Simulation summary

monoclinic ZrO2 (P21/c, No. 14), (Ge_Zr–Ta_Zr) defect complex, charge 0, spin 1/2, about C1 symmetry, nucleus: O with 3 Zr at 2.10 to 2.22 Å, 2.42 Å from the atom with the most spin
functional: DD-PBE0 on HSE06 geometries
remark: this charge is never the stable one
¹⁷O isotropic hyperfine coupling constant: -37.8 MHz
axial component of the ¹⁷O hyperfine tensor, (A∥ − A_iso)/2: -8.78 MHz
electric quadrupole interaction constant eQV_zz/h of O-17: -0.91 MHz
N↑ − N↓ in the atom's Voronoi cell: 0.065 electrons

lone Ni adatom on an octahedrally coordinated (1T) SnS2 monolayer
functional: HSE06+D3(BJ)//r²SCAN+rVV10
remark: the same calculation in r2SCAN+rVV10 missed its lab check on metal adatoms
energy of adsorption from the free atom (negative for stable adsorption): -3.397 eV

H-covered 4H-SiC(0001) face (H:Si = 1:1 in the top layer) after 12.2 H per nm² are replaced by Br, removal of one surface atom as SiBr(g), 0.98 nm² slab cell
functional: rev-vdW-DF2//r²SCAN+rVV10
remark: not checked against measurements; a rebuilt layer, which a real surface needn't reach; an upper bound; on the hexagonally stacked one of this polytype's two terraces
minimum removal energy over the sites sampled, any ligands coming from the surface: 5.50 eV

the reaction Si2H6* → SiH3SiH2* + H* on Ru/Si-terminated CsCl-type RuSi(110) precovered with 7.2 Cl per nm², 0.97 nm² cell
functional: optB88-vdW//rev-vdW-DF2
remark: not checked against measurements; the surface itself rearranges; the layer rearranges into a higher form than its reference, and a lower one may exist; an adsorbate has partly split
reaction energy relative to isolated adsorbed species, without coadsorbate interactions: 0.50 eV

surface reaction Mo(PF3)5* → Mo(PF3)4* + PF3* on tetragonal MoSi2(110) (Mo/Si termination)
functional: harmonic transition-state theory on RPBE//rev-vdW-DF2
remark: only an estimate, as no saddle converged
log10 of the forward rate constant in s⁻¹ at 200 °C: 7.7
log10 of the forward rate constant in s⁻¹ at 300 °C: 8.5
log10 of the forward rate constant in s⁻¹ at 400 °C: 9.1
log10 of the reverse rate constant in s⁻¹ at 300 °C, per site at unit coverages: -9.2

nickel silicide Ni2Si (Pnma, No. 62), Cu_Ni center, most favorable crystallographically distinct site
functional: RPBE on r²SCAN geometries
remark: not checked against measurements
Cu impurity formation energy, referenced to bulk Cu and bulk Ni: 0.79 eV

sodium interstitial in amorphous Pd80Si20, seeded in the largest open-volume sites and relaxed, site-averaged
functional: RPBE on r²SCAN geometries
remark: the same calculation in r2SCAN missed its lab check; a learned potential made the glass; single hops understate the barrier to diffusion
energy barrier of the most facile single hop: 0.86 eV

second intermediate in the aqueous cleavage of the Si-N bond of Si(NH2)2(OH)-N(SiH3)2 (a cluster model of silicon nitride) by two HF, 3 further explicit waters, etchant at 1 mol/L, its parts already together, associative path; at this point: adduct
functional: B3LYP-D4/C-PCM
distance between the central Si and the leaving N: 1.743 Å
silicon–fluorine distance in the new bond: 1.644 Å
angle of the new bond relative to the bond to the leaving group: 115 degrees

SiO2(101) (α-cristobalite, 4.9 single silanols/nm²), band of the bend of CH bonded to two C and Ir (mixed with the skeletal bend at CH bonded to two C and Ir; rock of CH2 bonded to two C; the 5th highest in wavenumber of 5 such; one mode per cell) at the reacting site after the step O-H* + Ir(MeCp)(chd) → O-Ir(chd)* + MeCpH (chd = 1,3-cyclohexadiene), 1.6 nm² per periodic cell
functional: rev-vdW-DF2
remark: such values missed their lab check in r2SCAN+rVV10; the product may have lower forms
ω_harm: 825 1/cm

wurtzite AlN (P63mc, No. 186), (O_N–Ti_Al) defect complex, charge -1, spin 3/2, about C1 symmetry, nucleus: N with 4 Al at 1.85 to 1.91 Å, 3.51 Å from the atom with the most spin
functional: DD-PBE0 on HSE06 geometries
isotropic hyperfine parameter A_iso of ¹⁴N: 14.3 MHz
¹⁴N anisotropic hyperfine constant b (A∥ = a + 2b): 1.06 MHz
C_Q(¹⁴N): -0.24 MHz
N↑ − N↓ in the atom's Voronoi cell: 0.084 electrons

silicon-rich a-SiN:H ([H] = 13 at.%, cell composition Si52N56H16), one Ar atom, deepest energy well in a single cell, centered 2.57 Å from the closest atom of the undisturbed matrix, with a closest contact of 2.66 Å between Ar and H
functional: PBE0-D3(BJ) on r²SCAN+rVV10 geometries
remark: not checked against measurements; the glass is a bond-switching model
solution energy E_sol (gas-phase reference, negative = bound): -0.19 eV

amorphous In-Ga-Zn-O (In:Ga:Zn = 2:3:1), Ga atom (with a share of the trapped electrons; neighbours O at 1.93, 1.97, 2.04 and 2.25 Å; nearest metal Ga at 2.38 Å; 4.48 Å from the defect) at interstitial H (charge -1; as a hydroxyl; nearest metals Ga at 2.1 Å, Ga at 2.3 Å, In at 2.4 Å, Zn at 2.7 Å and Zn at 3.2 Å)
functional: DFT (r2SCAN)
remark: such values missed their lab check; a learned potential made the glass; the structure isn't a minimum in HSE06; metals trap two of the electrons, and in HSE06 such forms are almost never as stable as charge +1
⁷¹Ga quadrupolar coupling constant C_Q: -13.6 MHz
quadrupole asymmetry parameter η: 0.76

ClF3 adsorbed on hydroxylated bixbyite In2O3(111), with 3.4 bridging OH per nm², coverage 0.56 per nm², reacted: split into OFCl (with O from the surface, unbound) and 2 × F (on In), 2 Cl-F bonds opened
functional: r²SCAN+rVV10
remark: not checked against measurements; other products may be lower
ΔE_ads, reactive, from the gas phase (exothermic < 0): -3.05 eV

polar Pca2₁ phase of Hf0.5Zr0.5O2 doped with C on 1.56% of anion sites and compensated by vacancies on 1.56% of O sites, no applied stress, one SQS realization with cell contents Hf16Zr16CO62
functional: r²SCAN+rVV10
mean Born effective charge on Hf atoms: 5.25 e
mean Born effective charge on Zr atoms: 5.28 e
mean Born effective charge on O atoms: -2.66 e
mean Born effective charge on C atoms: -3.48 e

zinc-blende SiGe (F-43m), B on Ge's site next to a vacancy of Ge, an ordered alloy, net spin 1 μB at charge 0 and 0 μB at charge -1
functional: DFT (r2SCAN)
remark: the same atoms are lower as another defect; the spin is unsure; a lower electronic state was found; the carrier changes its orbital on the way; from an extrapolated curve; such barriers missed their lab check, and real ones can be far lower
hole capture barrier E_b (classical, CCD, initial charge state q = -1): 0.00 eV
Marcus hole-capture barrier, q = -1: 0.00 eV

Si3H8* + Cl* ⟶ SiH3SiH2SiH2* + HCl* over the Si-terminated tetragonal-phase WSi2(112) slab precovered with 8.0 Cl atoms per nm², slab cell with a surface area of 1.24 nm²
functional: rev-vdW-DF2
remark: not checked against measurements; the surface itself rearranges; the layer rearranges into a lower form than its reference; the layer has a lower arrangement that the search missed; may include a further rebuilding of the surface
reaction energy relative to isolated adsorbed species, without coadsorbate interactions: 0.92 eV

amorphous HfO2 sandwiched between Ti3AlC(001) electrodes, added O atom (bonded to 6 Ti at 2.06 to 2.15 Å; 2.0 Å into the electrode from the electrode's outer plane) at O on C's site (2.0 Å into the electrode from the electrode's outer plane) in a stack
functional: r²SCAN ΔSCF
remark: atoms' shifts narrowly missed their lab check; one small model of the interface; the stack's own moments are left out
O 1s CEBE (zero at E_F, scale calibrated to one measured line): 532.24 eV

clean Ru(0001), O atom (bonded to C and Si) of intact adsorbed Si(nPr)(OMe)3, coverage 0.63 × 10¹⁴ cm⁻²
functional: RPBE ΔSCF on r²SCAN+rVV10 geometries
remark: its lab check passed, but had no case like this
binding energy of the O 1s photoemission line (zero at the Fermi level, calibrated using one measured line): 533.04 eV

Al8SbAs7 (F-43m, No. 216), F_i center, alloy with ordered site occupancies
functional: hybrid DFT (HSE06)
remark: a lower state may be missing; may be too deep; a charge may not be stable; a less sure level; this method missed its lab check
(0/+1) donor level above the valence band: 0.15 eV
(0/+1) donor level below the conduction band: 1.51 eV

c-Si, (In_Si–Zn_Si) defect complex, spin state with total moment 1 μB for defect charge 0 and 0 μB for defect charge -1
functional: HISS
configuration-coordinate difference ΔQ between the q = 0 and q = -1 equilibrium geometries: 1.18 amu^½ Å
max. atomic displacement, 0/-1: 0.07 Å

(Mg, W) co-doped BaZrO3 perovskite (1 Mg and 1 W on Zr sites per 8 f.u.), most favorable arrangement found, cell and ions relaxed, space group C2/m, referred to pseudo-cubic axes a ≤ b ≤ c
functional: DFT (PBEsol)
remark: the same calculation in r2SCAN+rVV10 missed its lab check
soft-mode frequency ω_s in the a direction: 56 1/cm
ω_soft (E ∥ b): 56 1/cm
soft TO mode frequency for E ∥ c: 74 1/cm
soft-mode share of the a-axis lattice permittivity: 0.42
soft-mode dielectric strength normalised to the sum over all polar phonons (E ∥ b): 0.42
relative contribution of the soft mode to the lattice dielectric constant along c: 0.12

amorphous Ga-Zn-O with Ga:Zn = 5:1, Ga atom (bonded to 4 O; 2.63 Å from the defect) at an O vacancy (charge +2; the missing O was bonded to 3 Ga; nearest metals Ga at 1.9 Å, Ga at 2.6 Å, Ga at 2.8 Å, Ga at 3.0 Å and Ga at 3.0 Å)
functional: DFT (r2SCAN)
remark: not checked against measurements; a learned potential made the glass; includes a lasting rearrangement of the glass; without the cell's charged background, about 0.2 eV higher per unit of positive charge; with the core hole its sign may differ
initial-state ΔBE(Ga 1s) vs. the Ga mean in the defect-free film: 0.22 eV
Ga 1s binding energy shift in the initial-state approximation, relative to the same atom without the defect: 0.18 eV

substitutional silicon defect (Si_C) near the SiO2-on-SiC interface (4H polytype, (1-100) plane), on the 4H-SiC side, 2.1 Å from interface 2, site with 4 Si nearest neighbors
functional: hybrid DFT (HSE06)
remark: one site in one model; a metastable level; this method missed its lab check
ε(+1/0) − E_VBM, 4H-SiC: 0.35 eV
depth of the +1/0 charge transition level below the conduction band edge of 4H-SiC: 2.79 eV
ε(+1/0) − E_VBM, a-SiO2: 2.84 eV
energy from the +1/0 transition level up to the amorphous SiO2 CBM: 4.63 eV

amorphous In-Ga oxide (In:Ga = 3:1), O atom (bonded to 4 In at 2.12 to 2.38 Å), defect-free, quenched sample 8
functional: LAK on r²SCAN geometries
remark: such values missed their lab check; a learned potential made the glass
¹⁷O quadrupolar coupling constant C_Q: -2.60 MHz